Calculated properties

At the PBE+D3(BJ) level, a Br$_{\mathrm{Te}}$ center (site 2 of 6) in ZrHfSeTe$_3$ [P3m1, trigonal] (sublattice concentration 1/18) shows a substitution energy E$_{sub}$ of -0.87 eV. At the LDA level, an O$_{\mathrm{N}}$ center (site 1 of 2) in BN [P$\bar{6}$m2, hexagonal] (sublattice concentration 1/18) (remark: doubtful: it includes the strain energy of another functional's geometry) shows a substitution energy E$_{sub}$ of 1.52 eV. At the SevenNet-0 (machine-learned potential) level, S substituting for N in Ti2CN [Pmmn] (1 in 8) shows a substitution energy E$_{sub}$ of 1.58 eV. According to AM05, Bi substituting for Cd in Y2CdS4 [I41/amd] (1 in 4) (remark: doubtful: it includes the strain energy of another functional's geometry) has a substitution energy E$_{sub}$ of 1.64 eV. At the GGA-PBEsol level, Ce substituting for Al (site 2 of 3) in Al2O3 [R-3] (1 in 16) (remark: doubtful: it includes the strain energy of another functional's geometry) shows a substitution energy E$_{sub}$ of 2.21 eV. At the GGA-PBE level, a Sn$_{\mathrm{Al}}$ center in B2 AlNi [Pm$\bar{3}$m, cubic] (sublattice concentration 1/16) (remark: doubtful: it includes the strain energy of another functional's geometry) shows a substitution energy E$_{sub}$ of 1.56 eV. According to PBEsol+D3(BJ), a Pb$_{\mathrm{In}}$ center (next to 1 As and 3 P) in AlIn$_2$PAs$_2$ [P3m1, trigonal] (sublattice concentration 1/8) (remark: doubtful: it includes the strain energy of another functional's geometry) has a substitution energy E$_{sub}$ of 1.48 eV. According to GGA-PBE, a Si$_{\mathrm{B}}$ center (site 1 of 3) in Al$_2$B$_3$N$_5$ [R3m, rhombohedral] (sublattice concentration 1/12) (remark: doubtful: it includes the strain energy of another functional's geometry) has a substitution energy E$_{sub}$ of 1.54 eV. At the GGA-PBEsol level, a Pt$_{\mathrm{Cu}}$ center (site 2 of 2) in Sn$_2$Cu$_3$Ni$_3$ [Pmm2, orthorhombic] (sublattice concentration 1/12) shows a substitution energy E$_{sub}$ of -0.58 eV. At the GGA-PBEsol level, Al substituting for Si in Ru4Ge3Si [R3] (1 in 4) shows a substitution energy E$_{sub}$ of 0.16 eV. At the r²SCAN level, a Sn$_{\mathrm{In}}$ center (site 2 of 2) in cubic In$_2$O$_3$ (sublattice concentration 1/16) (remark: doubtful) shows a substitution energy E$_{sub}$ of 0.48 eV. According to rVV10, Se substituting for Te (next to 3 Sb) in InSbSTe2 [R3m] (1 in 14) has a substitution energy E$_{sub}$ of -0.18 eV. At the MACE-MPA-0 (machine-learned potential) level, a C$_{\mathrm{P}}$ center (site 1 of 2) in Al$_6$P$_5$N [P31m, trigonal] (sublattice concentration 1/15) shows a substitution energy E$_{sub}$ of 1.43 eV. According to PBE+D3(BJ), a Sc$_{\mathrm{W}}$ center (next to 6 Se) in Mo$_2$W$_2$S$_3$Se$_5$ [P3m1, trigonal] (sublattice concentration 1/6) has a substitution energy E$_{sub}$ of -0.17 eV. According to TPSS, a Pb$_{\mathrm{Al}}$ center in C15 Al$_2$Ca [Fd$\bar{3}$m, cubic] (sublattice concentration 1/16) (remark: doubtful: it includes the strain energy of another functional's geometry) has a substitution energy E$_{sub}$ of 0.41 eV. At the PBE+D2 level, an As$_{\mathrm{S}}$ center in ordered NbS$_{0.5}$Se$_{1.5}$ [P3m1, trigonal] (sublattice concentration 1/4) (remark: doubtful: it includes the strain energy of another functional's geometry) shows a substitution energy E$_{sub}$ of 1.89 eV. According to PET-OMat-S (machine-learned potential), an I$_{\mathrm{Se}}$ center (site 1 of 3) in ordered WSe$_{1.5}$Te$_{0.5}$ [P$\bar{3}$m1, trigonal] (sublattice concentration 1/18) (remark: doubtful: it includes the strain energy of another functional's geometry) has a substitution energy E$_{sub}$ of 1.55 eV. At the r²SCAN level, F substituting for C in TiTaCN [R3m] (1 in 7) shows a substitution energy E$_{sub}$ of -1.18 eV. At the MACE-MPA-0 (machine-learned potential) level, an In$_{\mathrm{Cd}}$ center in Zn$_2$CdS$_3$ [I$\bar{4}$m2, tetragonal] (sublattice concentration 1/5) shows a substitution energy E$_{sub}$ of 0.44 eV. According to GGA-PBEsol, Nb substituting for Ge (site 2 of 2) in ZrGe3O8 [Immm] (1 in 6) has a substitution energy E$_{sub}$ of -2.55 eV. At the RPBE level, a Hf$_{\mathrm{Ta}}$ center (site 2 of 2) in Nb$_4$Ta$_2$C$_3$ [Cm, monoclinic] (sublattice concentration 1/6) (remark: doubtful: it includes the strain energy of another functional's geometry) shows a substitution energy E$_{sub}$ of -0.01 eV. According to PET-OMat-S (machine-learned potential), an As$_{\mathrm{N}}$ center in rock-salt ZrN (sublattice concentration 1/16) has a substitution energy E$_{sub}$ of 4.51 eV. According to LAK, O substituting for N (4-fold site) in AlBN2 [Cm] (1 in 16) (remark: doubtful: it includes the strain energy of another functional's geometry) has a substitution energy E$_{sub}$ of 0.47 eV. According to GGA-PBEsol, Cd substituting for Li (6-fold site) in Li3N [P6/mmm] (1 in 24) has a substitution energy E$_{sub}$ of 2.22 eV. According to r²SCAN, Pb substituting for Li in NaLiAg2Cl4 [Pmm2] (1 in 4) has a substitution energy E$_{sub}$ of 3.30 eV. At the PET-OMat-S+D3(BJ) (machine-learned potential) level, a Fe$_{\mathrm{Mo}}$ center in ordered W$_{0.5}$Mo$_{0.5}$S$_2$ [P$\bar{6}$m2, hexagonal] (+2% biaxial strain in the (0001) plane, 1/4 doping) shows a substitution energy E$_{sub}$ of 2.50 eV. At the PET-OMat-S (machine-learned potential) level, a Li$_{\mathrm{Mg}}$ center in MgSrF$_4$ [Cmc2$_1$, orthorhombic] (sublattice concentration 1/4) shows a substitution energy E$_{sub}$ of 5.13 eV. According to LDA, a Ga$_{\mathrm{Sn}}$ center (site 3 of 4) in ordered Sn$_{0.5}$Ge$_{0.5}$ [P3m1, trigonal] (sublattice concentration 1/16) (remark: doubtful) has a substitution energy E$_{sub}$ of -0.13 eV. According to MACE-MPA-0 (machine-learned potential), a Cd$_{\mathrm{Cu}}$ center in CuNaSe [P4/nmm, tetragonal] (sublattice concentration 1/8) has a substitution energy E$_{sub}$ of 0.38 eV. At the GGA-PBE level, Sb substituting for Ge (next to 1 Ge and 3 Si) in Ge3Si3C2 [P3m1] (1 in 12) shows a substitution energy E$_{sub}$ of 1.21 eV. At the GGA-PBE level, Ga substituting for Al in Sc3Al2N5 [R-3m] (1 in 8) (remark: doubtful: it includes the strain energy of another functional's geometry) shows a substitution energy E$_{sub}$ of 2.38 eV. According to GGA-PBE, N substituting for O in SnOS [P213] (1 in 16) has a substitution energy E$_{sub}$ of 4.06 eV.